Simulation summary

compound  space group  theory  result  experimental value
CuTaS$_2$  P6$_3$mc  r2SCAN meta-GGA  calculated density 7.91 g/cm3; E$_{hull}$ (compound itself excluded from the hull) 52 meV atom⁻¹; cohesion energy 5.35 eV per atom  -
SrCrO$_3$  P1  r2SCAN+U  calculated density 5.27 g/cm3  -
VO$_2$(M1)  -  r2SCAN+U  calculated density 4.65 g/cm3  density = 4.65 g/cm³
Mg3(BO3)(OH)3  P63/m  r2SCAN meta-GGA  calculated density 2.74 g/cm3; E$_{hull}$ (compound itself excluded from the hull) 11 meV atom⁻¹; cohesion energy 5.01 eV per atom  -
Mn$_4$Mo$_3$O$_{13}$  I$\bar{4}$2m  DFT (PBE)  calculated density 3.58 g/cm3; E$_{hull}$ (compound itself excluded from the hull) 54 meV atom⁻¹; cohesion energy 5.51 eV per atom  -
ThB$_{12}$  Fm$\bar{3}$m  DFT (PBE)  calculated density 5.48 g/cm3; cohesion energy 6.51 eV per atom; N(E$_F$) 0.13 per eV per atom  -
ZrWTe  P4/nmm  r2SCAN+rVV10  calculated density 10.15 g/cm3; cohesion energy 5.98 eV per atom; N(E$_F$) 0.283 per eV per atom  -
ordered Mg$_{0.5}$Zn$_{0.5}$CN$_2$  R$\bar{3}$m  r2SCAN+rVV10  calculated density 3.32 g/cm3; E$_{hull}$ (compound itself excluded from the hull) 16 meV atom⁻¹; cohesion energy 5.23 eV per atom  -
Ba$_2$CrO$_4$  C2/m  r2SCAN+U  calculated density 5.40 g/cm3; E$_{hull}$ (compound itself excluded from the hull) 27 meV atom⁻¹  -
Dy$_2$PtAl$_6$Si$_4$  R$\bar{3}$m  DFT (PBE)  calculated density 5.19 g/cm3; E$_{hull}$ (compound itself excluded from the hull) -1 meV atom⁻¹; N(E$_F$) 0.24 per eV per atom  -
SrLaFe$_2$O$_6$  R$\bar{3}$  r2SCAN meta-GGA  calculated density 6.18 g/cm3; E$_{hull}$ (compound itself excluded from the hull) -7 meV atom⁻¹; cohesion energy 5.76 eV per atom  -
CoRuO4  Cmmm  r2SCAN+U  calculated density 6.50 g/cm3; E$_{hull}$ (compound itself excluded from the hull) 29 meV atom⁻¹; N(E$_F$) 0.14 per eV per atom  -
CsCd$_2$Zn$_2$Sb$_3$  P6$_3$/mmc  r2SCAN+rVV10  calculated density 5.79 g/cm3; E$_{hull}$ (compound itself excluded from the hull) 44 meV atom⁻¹; cohesion energy 2.12 eV per atom  -
SnBrCl  Amm2  optB86b-vdW  calculated density 4.53 g/cm3  -
VMo  Cmmm  r2SCAN meta-GGA  calculated density 8.47 g/cm3; cohesion energy 5.25 eV per atom; N(E$_F$) 0.82 per eV per atom  -
Nb7C  I4/mmm  r2SCAN+rVV10  calculated density 8.36 g/cm3; cohesion energy 7.04 eV per atom; N(E$_F$) 0.83 per eV per atom  -
Li$_4$ThGeN$_4$  P2$_1$/m  r2SCAN meta-GGA  calculated density 5.37 g/cm3; E$_{hull}$ (compound itself excluded from the hull) 52 meV atom⁻¹; cohesion energy 4.37 eV per atom  -
K$_2$PtO$_2$  Immm  r2SCAN+rVV10  calculated density 6.31 g/cm3; E$_{hull}$ (compound itself excluded from the hull) -50 meV atom⁻¹; cohesion energy 3.98 eV per atom  -
NaMnO(PO4)  C2/c  r2SCAN meta-GGA  calculated density 3.79 g/cm3; E$_{hull}$ (compound itself excluded from the hull) 1 meV atom⁻¹; cohesion energy 4.99 eV per atom  -
SeSO4Cl2  P1  rev-vdW-DF2  calculated density 2.43 g/cm3  -
Ca$_2$Pb$_3$O$_8$  R$\bar{3}$m  r2SCAN+rVV10  calculated density 6.99 g/cm3; E$_{hull}$ (compound itself excluded from the hull) 28 meV atom⁻¹; cohesion energy 4.57 eV per atom  -
Sr$_5$Pd$_2$Pb  I4/mcm  r2SCAN meta-GGA  calculated density 5.27 g/cm3; E$_{hull}$ (compound itself excluded from the hull) 12 meV atom⁻¹; cohesion energy 3.09 eV per atom; N(E$_F$) 0.58 per eV per atom  -
Ba2NiRhO6  Fm-3m  DFT (PBE)  calculated density 6.76 g/cm3; E$_{hull}$ (compound itself excluded from the hull) 141 meV atom⁻¹; cohesion energy 4.83 eV per atom; N(E$_F$) 0.22 per eV per atom  -
LiNiIrO$_4$  Imma  r2SCAN+U  calculated density 7.06 g/cm3  -